{"compound": "VWN2", "space_group": "P-6m2", "method": "DFT (PBE)", "remark": "without LO-TO splitting", "maximum zone-center phonon frequency (no LO-TO splitting) [1/cm]": 617}
{"compound": "BiSbSeTe2", "space_group": "C2/m, monoclinic", "method": "PET-MAD-S 1.6+D3(BJ) (machine-learned potential)", "remark": "without LO-TO splitting", "maximum zone-center phonon frequency (no LO-TO splitting) [1/cm]": 173}
{"compound": "Fe-Pt-Ni compound FePtNi2", "space_group": "P-6m2, hexagonal", "method": "EAM (force field)", "remark": "without LO-TO splitting", "maximum zone-center phonon frequency (no LO-TO splitting) [1/cm]": 305}
{"compound": "cadmium zinc telluride (CdZn4Te5)", "space_group": "R3m, rhombohedral", "method": "PET-OMAD-S (machine-learned potential)", "remark": "without LO-TO splitting", "maximum zone-center phonon frequency (no LO-TO splitting) [1/cm]": 198}
{"compound": "gold indium telluride (AuInTe2)", "space_group": "P3m1, trigonal", "method": "DFT (PBE)", "remark": "without LO-TO splitting", "maximum zone-center phonon frequency (no LO-TO splitting) [1/cm]": 161}
{"compound": "Pt2SSe2Te", "space_group": "Cm", "method": "PET-MAD-S 1.6 (machine-learned potential)", "remark": "without LO-TO splitting", "maximum zone-center phonon frequency (no LO-TO splitting) [1/cm]": 281}
{"compound": "SnSiO4", "space_group": "C2221, orthorhombic", "method": "SevenNet-0 (machine-learned potential)", "remark": "without LO-TO splitting", "maximum zone-center phonon frequency (no LO-TO splitting) [1/cm]": 1011}
{"compound": "Sn2CGe", "space_group": "R3m, rhombohedral", "method": "PET-OMat-S (machine-learned potential)", "remark": "without LO-TO splitting", "maximum zone-center phonon frequency (no LO-TO splitting) [1/cm]": 497}
{"compound": "NaGeNO", "space_group": "Pca21, orthorhombic", "method": "DFT (PBEsol)", "remark": "without LO-TO splitting", "maximum zone-center phonon frequency (no LO-TO splitting) [1/cm]": 830}
{"compound": "ScNbSi2", "space_group": "Pmn21", "method": "PET-OMAD-S+D3(BJ) (machine-learned potential)", "remark": "without LO-TO splitting", "maximum zone-center phonon frequency (no LO-TO splitting) [1/cm]": 440}
{"compound": "Fe-Co-Au compound Fe2CoAu", "space_group": "Pmmm, orthorhombic", "method": "MACE-MPA-0 (machine-learned potential)", "remark": "doubtful: it relaxed to a cell whose proportions differ from the given one's by over 8%; without LO-TO splitting", "maximum zone-center phonon frequency (no LO-TO splitting) [1/cm]": 194}
{"compound": "hafnium tantalum carbide (HfTa2C3)", "space_group": "I4/mmm, tetragonal", "method": "PET-OMAD-S (machine-learned potential)", "remark": "without LO-TO splitting", "maximum zone-center phonon frequency (no LO-TO splitting) [1/cm]": 662}
{"compound": "HfTi2N3", "space_group": "P-3m1", "method": "PET-MAD-S 1.6 (machine-learned potential)", "remark": "without LO-TO splitting", "maximum zone-center phonon frequency (no LO-TO splitting) [1/cm]": 557}
{"compound": "Na-Th compound NaTh3", "space_group": "Pm-3m, cubic", "method": "DFT (PBEsol)", "remark": "without LO-TO splitting", "maximum zone-center phonon frequency (no LO-TO splitting) [1/cm]": 197}
{"compound": "Y3Si2I", "space_group": "P-3m1, trigonal", "method": "PET-OMat-S (machine-learned potential)", "remark": "without LO-TO splitting", "maximum zone-center phonon frequency (no LO-TO splitting) [1/cm]": 281}
{"compound": "magnesium zinc oxide (Mg4ZnO5)", "space_group": "Immm, orthorhombic", "method": "MACE-MPA-0 (machine-learned potential)", "remark": "without LO-TO splitting", "maximum zone-center phonon frequency (no LO-TO splitting) [1/cm]": 564}